Computed values

| Compound | Space group | Functional | Result |
|---|---|---|---|
| barium manganese oxide Ba₈Mn₈O₂₁ | Pm | HSE | calculated Eg^dir 2.54 eV |
| nickel gold silicide Ni₄Au₂Si₇ | C2/m | r²SCAN | compression modulus 167 GPa |
| YRuIn₂ intermetallic | Cmcm | r²SCAN | net spin moment 0.00 Bohr magnetons per atom |
| SnBaGe₃O₉ | P-6c2 | r²SCAN | compression modulus 103 GPa |